Computed values

Formula  Symmetry  System  Theory  Remark  Result
Au1 Bi1 H4  Cmmm, no. 65  at 1.5 GPa  PBE+D3(BJ)  -  shortest center-to-vertex distance in the Bi coordination polyhedron 2.153 Å; longest center-to-vertex distance in the Bi coordination polyhedron 2.153 Å
Bi1 O3 Sc1  R3c, no. 161  -0.5% biaxial strain in the (0001) plane  PBEsol  doubtful  shortest center-to-vertex distance in the Bi coordination polyhedron 2.324 Å
β-BiI  -  -  r2SCAN+D3(BJ)  -  shortest center-to-vertex distance in the Bi coordination polyhedron 3.029 Å; longest center-to-vertex distance in the Bi coordination polyhedron 3.124 Å
Bi1 Ge2 Sb3 Te8  Cm, no. 8  -  PBE  -  shortest center-to-vertex distance in the Bi coordination polyhedron 3.083 Å; longest center-to-vertex distance in the Bi coordination polyhedron 3.315 Å
BiSbS3  C2  -  PBE  -  shortest center-to-vertex distance in the Bi coordination polyhedron 2.616 Å; longest center-to-vertex distance in the Bi coordination polyhedron 2.643 Å
Bi1 Cu1 Ni3 Sn2  Cm, no. 8  -  PBEsol  -  shortest center-to-vertex distance in the Bi coordination polyhedron 2.543 Å; longest center-to-vertex distance in the Bi coordination polyhedron 2.835 Å
Bi2 Na2 O3 S1  Imm2, no. 44  at 4 GPa  PBE  doubtful  shortest center-to-vertex distance in the Bi coordination polyhedron 2.240 Å
As3 Bi7  Cm, no. 8  -  PBE  -  shortest center-to-vertex distance in the Bi coordination polyhedron 2.818 Å; longest center-to-vertex distance in the Bi coordination polyhedron 3.593 Å
Bi5 Ga6 Sb1  Cm, no. 8  -  PBEsol  -  shortest center-to-vertex distance in the Bi coordination polyhedron 2.728 Å; longest center-to-vertex distance in the Bi coordination polyhedron 2.745 Å
Bi3 N8 V3  Pm, no. 6  -  PBE  -  shortest center-to-vertex distance in the Bi coordination polyhedron 2.215 Å; longest center-to-vertex distance in the Bi coordination polyhedron 2.307 Å
monoclinic Ba$_{2}$BiTaO$_{6}$  -  -  PBEsol  -  shortest center-to-vertex distance in the Bi coordination polyhedron 2.337 Å; longest center-to-vertex distance in the Bi coordination polyhedron 2.341 Å
ordered BiSbS$_{0.5}$Te$_{2.5}$  Pm, no. 6  -  PBE+D3(BJ)  -  shortest center-to-vertex distance in the Bi coordination polyhedron 2.758 Å; longest center-to-vertex distance in the Bi coordination polyhedron 3.258 Å
kyawthuite (BiSbO$_{4}$)  C2/c, no. 15  -  PBEsol  -  shortest center-to-vertex distance in the Bi coordination polyhedron 2.173 Å; longest center-to-vertex distance in the Bi coordination polyhedron 2.311 Å
rhombohedral BiFeO3  R3c  -3% biaxial strain in the (10-10) plane  PBE  not the ground state; doubtful  shortest center-to-vertex distance in the Bi coordination polyhedron 2.361 Å
Al2 Bi2 Li3  C2/m, no. 12  -  PBEsol  -  shortest center-to-vertex distance in the Bi coordination polyhedron 2.776 Å; longest center-to-vertex distance in the Bi coordination polyhedron 2.982 Å
Bi2 Ni3 Sn2  Cm, no. 8  -  PBEsol  -  shortest center-to-vertex distance in the Bi coordination polyhedron 2.644 Å; longest center-to-vertex distance in the Bi coordination polyhedron 2.808 Å